DFT results

Compound	Method	Energy from the start [eV]
Si: silicon with 1 C and 2 Si added, structure 9295be	PBEsol	-2.12